crystal & system & functional & remark & C_Q(⁶⁷Zn) [MHz] & asymmetry parameter η of the electric field gradient tensor \\
\hline
amorphous-phase InGaZnO4 & Zn atom (bonded to 4 O; to 3 O without the defect; 3.78 Å from the defect) at an O vacancy (charge +2; the missing O was bonded to 2 In and 2 Zn; nearest metals Zn at 2.2 Å, In at 2.3 Å, In at 2.4 Å, Zn at 2.5 Å and Zn at 3.4 Å) & r2SCAN & such values missed their lab check; a learned potential made the glass & 23.1 & 0.39 \\